Computed values

When Al3N6Sc2Y in P2/m, No. 10 is calculated with r²SCAN (remark: doubtful: it includes the strain energy of another functional's geometry), the formation energy is -1.5 eV/atom.